potassium niobium chloride K2NbCl6 in P-3m1, trigonal, (0001) face, 11.3 Å thin film by HISS+SOC -> work function 4.70 eV
InGaPSb in Cm, monoclinic, (0 1 0) face, 10.6 Å thin film by DFT-HSE06 -> electron affinity 3.88 eV